DFT results

HSE06 (partly with r²SCAN force constants) + T-matrix and Boltzmann transport run on alpha-Al2O3 (R-3c), As on Al's site, neutral, 1e20 defects/cm³ (remark: the same calculation in r2SCAN missed its lab check) finished: average defect scattering rate of 2 THz phonons from mass contrast alone = 0.27 ns⁻¹, average defect scattering rate of 3 THz phonons from mass contrast alone = 1.9 ns⁻¹, average defect scattering rate of 4 THz phonons from mass contrast alone = 9.8 ns⁻¹, average defect scattering rate of 6 THz phonons from mass contrast alone = 160 ns⁻¹, average defect scattering rate of 8 THz phonons from mass contrast alone = 84 ns⁻¹, average defect scattering rate of 12 THz phonons from mass contrast alone = 38 ns⁻¹
PBEsol (partly with r²SCAN force constants) + T-matrix and Boltzmann transport run on corundum-type Ga2O3, H_O, defects of charge +1 at 1 × 10²⁰ cm⁻³, no scattering by free electrons or holes (remark: the same calculation in r2SCAN missed its lab check on dopants that give free carriers) finished: average defect scattering rate of 1.5 THz phonons from mass contrast alone = 0.011 ns⁻¹, average defect scattering rate of 2 THz phonons from mass contrast alone = 0.032 ns⁻¹, average defect scattering rate of 3 THz phonons from mass contrast alone = 0.13 ns⁻¹, average defect scattering rate of 4 THz phonons from mass contrast alone = 0.25 ns⁻¹, average defect scattering rate of 6 THz phonons from mass contrast alone = 0.18 ns⁻¹, average defect scattering rate of 8 THz phonons from mass contrast alone = 2.3 ns⁻¹
PBEsol (partly with r²SCAN force constants) + T-matrix and Boltzmann transport run on beta-SiC, Er_Si, defects of charge -1 at 1 × 10²⁰ cm⁻³, no scattering by free electrons or holes (remark: the same calculation in r2SCAN missed its lab check on dopants that give free carriers; from a small supercell, whose images affect the defect strongly) finished: average defect scattering rate of 2 THz phonons from mass contrast alone = 2.9 ns⁻¹, average defect scattering rate of 3 THz phonons from mass contrast alone = 35 ns⁻¹, average defect scattering rate of 4 THz phonons from mass contrast alone = 520 ns⁻¹, average defect scattering rate of 6 THz phonons from mass contrast alone = 130 ns⁻¹, average defect scattering rate of 8 THz phonons from mass contrast alone = 67 ns⁻¹, average defect scattering rate of 12 THz phonons from mass contrast alone = 67 ns⁻¹
HSE06 (partly with r²SCAN force constants) + T-matrix and Boltzmann transport run on zinc oxide ZnO, Sb_Zn, defects of charge +3 at 1 × 10²⁰ cm⁻³, no scattering by free electrons or holes (remark: the same calculation in r2SCAN missed its lab check on dopants that give free carriers; the change in the bonds probably reaches beyond the atoms calculated; the longest shear waves are probably too slow) finished: average defect scattering rate of 0.5 THz phonons from mass contrast alone = 0.0083 ns⁻¹, average defect scattering rate of 1 THz phonons from mass contrast alone = 0.14 ns⁻¹
HSE06 (partly with r²SCAN force constants) + T-matrix and Boltzmann transport run on gallium nitride GaN, Sc_Ga, neutral charge state, defect density 1×10²⁰ cm⁻³ (remark: the same calculation in r2SCAN missed its lab check; from a small supercell, whose images affect the defect strongly) finished: average defect scattering rate of 1 THz phonons from mass contrast alone = 0.0054 ns⁻¹, average defect scattering rate of 1.5 THz phonons from mass contrast alone = 0.027 ns⁻¹, average defect scattering rate of 2 THz phonons from mass contrast alone = 0.088 ns⁻¹, average defect scattering rate of 3 THz phonons from mass contrast alone = 0.48 ns⁻¹, average defect scattering rate of 4 THz phonons from mass contrast alone = 2.0 ns⁻¹, average defect scattering rate of 6 THz phonons from mass contrast alone = 17 ns⁻¹
HSE06 (partly with r²SCAN force constants) + T-matrix and Boltzmann transport run on zincblende GeSi (F-43m), Pb_Si, ordered cell, neutral defect density 1e20 cm⁻³ (remark: the same calculation in r2SCAN missed its lab check; the real, disordered material conducts heat much less well) finished: average defect scattering rate of 0.5 THz phonons from mass contrast alone = 0.062 ns⁻¹, average defect scattering rate of 1 THz phonons from mass contrast alone = 1.4 ns⁻¹, average defect scattering rate of 1.5 THz phonons from mass contrast alone = 16 ns⁻¹, average defect scattering rate of 2 THz phonons from mass contrast alone = 220 ns⁻¹, average defect scattering rate of 3 THz phonons from mass contrast alone = 55 ns⁻¹, average defect scattering rate of 4 THz phonons from mass contrast alone = 39 ns⁻¹
PBEsol (partly with r²SCAN force constants) + T-matrix and Boltzmann transport run on zinc indium gallium oxide ZnInGaO4 (R3m), Sc_Ga, ordered cell, neutral defect density 1e20 cm⁻³ (remark: the same calculation in r2SCAN missed its lab check; the real, disordered material conducts heat much less well) finished: average defect scattering rate of 0.5 THz phonons from mass contrast alone = 0.00077 ns⁻¹, average defect scattering rate of 1 THz phonons from mass contrast alone = 0.012 ns⁻¹, average defect scattering rate of 1.5 THz phonons from mass contrast alone = 0.061 ns⁻¹, average defect scattering rate of 2 THz phonons from mass contrast alone = 0.18 ns⁻¹, average defect scattering rate of 3 THz phonons from mass contrast alone = 0.41 ns⁻¹, average defect scattering rate of 4 THz phonons from mass contrast alone = 2.1 ns⁻¹
PBEsol (partly with r²SCAN force constants) + T-matrix and Boltzmann transport run on beta-Si3N4, Nb_Si, defects of charge +1 at 1 × 10²⁰ cm⁻³, no scattering by free electrons or holes (remark: the same calculation in r2SCAN missed its lab check on dopants that give free carriers; this method makes the pure crystal's conductivity far too high) finished: average defect scattering rate of 2 THz phonons from mass contrast alone = 1.0 ns⁻¹, average defect scattering rate of 3 THz phonons from mass contrast alone = 8.3 ns⁻¹, average defect scattering rate of 4 THz phonons from mass contrast alone = 29 ns⁻¹, average defect scattering rate of 6 THz phonons from mass contrast alone = 140 ns⁻¹, average defect scattering rate of 8 THz phonons from mass contrast alone = 76 ns⁻¹, average defect scattering rate of 12 THz phonons from mass contrast alone = 56 ns⁻¹
PBEsol (partly with r²SCAN force constants) + T-matrix and Boltzmann transport run on wurtzite AlN (P63mc), Ru on Al's site, charge +1, no free-carrier scattering, 1e20 defects/cm³ (remark: the same calculation in r2SCAN missed its lab check on dopants that give free carriers; from a small supercell, whose images affect the defect strongly) finished: average defect scattering rate of 2 THz phonons from mass contrast alone = 1.4 ns⁻¹, average defect scattering rate of 3 THz phonons from mass contrast alone = 12 ns⁻¹, average defect scattering rate of 4 THz phonons from mass contrast alone = 91 ns⁻¹, average defect scattering rate of 6 THz phonons from mass contrast alone = 130 ns⁻¹, average defect scattering rate of 8 THz phonons from mass contrast alone = 64 ns⁻¹, average defect scattering rate of 12 THz phonons from mass contrast alone = 61 ns⁻¹
HSE06 (partly with r²SCAN force constants) + T-matrix and Boltzmann transport run on C (Fd-3m), Cl_C, charge state -1, 2 unpaired electrons, free-carrier scattering neglected, defect concentration 1 × 10²⁰ cm⁻³ (remark: the same calculation in r2SCAN missed its lab check on dopants that give free carriers; leaves out scattering by the defect's spin or reorientation; from a small supercell, whose images affect the defect strongly) finished: average defect scattering rate of 4 THz phonons from mass contrast alone = 0.17 ns⁻¹, average defect scattering rate of 6 THz phonons from mass contrast alone = 1.1 ns⁻¹, average defect scattering rate of 8 THz phonons from mass contrast alone = 4.6 ns⁻¹, average defect scattering rate of 12 THz phonons from mass contrast alone = 73 ns⁻¹, average defect scattering rate of 16 THz phonons from mass contrast alone = 140 ns⁻¹, average defect scattering rate of 24 THz phonons from mass contrast alone = 67 ns⁻¹
r²SCAN + T-matrix and Boltzmann transport run on indium arsenide InAs, Ta_In, defects of charge +2 at 1 × 10²⁰ cm⁻³, no scattering by free electrons or holes (remark: this method missed its lab check on dopants that give free carriers; the change in the bonds probably reaches beyond the atoms calculated; the host's gap nearly or wholly closes in this functional) finished: average defect scattering rate of 0.5 THz phonons from mass contrast alone = 0.024 ns⁻¹, average defect scattering rate of 1 THz phonons from mass contrast alone = 1.0 ns⁻¹, average defect scattering rate of 1.5 THz phonons from mass contrast alone = 17 ns⁻¹, average defect scattering rate of 2 THz phonons from mass contrast alone = 7.4 ns⁻¹